DFT results

RbCuZrTeSe2 (space group Cmcm) by r²SCAN+rVV10 => energy of formation -1.19 eV/atom